Ca2RhIr3Sn4 (space group #115) by r2SCAN => near-Fermi-level density of states (DOS, window half-width ≈ 0.4 eV) 0.469 states/eV per atom
Ba2Pt3PdGe4 (space group P-4m2), neutral Pt vacancy (4-fold site), 30-atom cell by r2SCAN => near-Fermi-level density of states (DOS, window half-width ≈ 0.4 eV) 0.517 states/eV per atom
Hf2Cr3Si (space group #194), substitutional Y impurity at the Hf site, doped with 25% yttrium by MN12-SX => near-Fermi-level density of states (DOS, window half-width ≈ 0.4 eV) 0.678 states/eV per atom
YAgPd4Bi2 (space group P4/mmm) by MS0 => near-Fermi-level density of states (DOS, window half-width ≈ 0.4 eV) 0.470 states/eV per atom
Pd3In7 (space group #229) by rev-vdW-DF2 => near-Fermi-level density of states (DOS, window half-width ≈ 0.4 eV) 0.236 states/eV per atom
ZrPt6Al (space group P4/mmm), neutral Pt-on-Zr antisite, 32-atom cell by r2SCAN => near-Fermi-level density of states (DOS, window half-width ≈ 0.4 eV) 0.650 states/eV per atom
VSnS3Se (space group Ima2), Cl substituting for Se, 25% Cl by PBEsol => near-Fermi-level density of states (DOS, window half-width ≈ 0.4 eV) 0.486 states/eV per atom, near-E_F spin polarization 23.68 %, net magnetic moment of the simulation cell (spin only) 2.501 μ_B, largest on-site spin moment 0.864 μ_B
TaNb3C2N2 (space group P-6m2), neutral O interstitial, 32-atom cell by LAK => near-Fermi-level density of states (DOS, window half-width ≈ 0.4 eV) 0.318 states/eV per atom
SrIr6SiAs3 (space group #187) by BLYP => near-Fermi-level density of states (DOS, window half-width ≈ 0.4 eV) 0.420 states/eV per atom
Mg14YSc (space group #123), neutral H in an interstitial position, 64-site supercell by LDA => near-Fermi-level density of states (DOS, window half-width ≈ 0.4 eV) 0.460 states/eV per atom
Zr8C5N3 (space group R-3m), Cl substituting for N, 1 in 6 by PBEsol => near-Fermi-level density of states (DOS, window half-width ≈ 0.4 eV) 0.270 states/eV per atom
SrRu2IrGa4 (space group R-3m) by rev-vdW-DF2 => near-Fermi-level density of states (DOS, window half-width ≈ 0.4 eV) 0.527 states/eV per atom
HfZr2NbN4 (space group #166) by PBEsol => near-Fermi-level density of states (DOS, window half-width ≈ 0.4 eV) 0.344 states/eV per atom
SrCu2O3 (space group Pmmn), As substituting for O (6-fold site), 1 in 24 by HSE06 => near-Fermi-level density of states (DOS, window half-width ≈ 0.4 eV) 0.219 states/eV per atom
Mn5Si (space group #189), neutral Si on the Mn site (next to 10 Mn and 2 Si), 36-site supercell by r2SCAN => near-Fermi-level density of states (DOS, window half-width ≈ 0.4 eV) 0.935 states/eV per atom
Ru7Co5 (space group #156), substitutional Fe impurity at the Ru site (site 5 of 7), doped with 4.76% iron by WC (remark: not the ground state) => near-Fermi-level density of states (DOS, window half-width ≈ 0.4 eV) 1.108 states/eV per atom, near-E_F spin polarization -11.30 %, net magnetic moment of the simulation cell (spin only) 21.73 μ_B, largest on-site spin moment 2.057 μ_B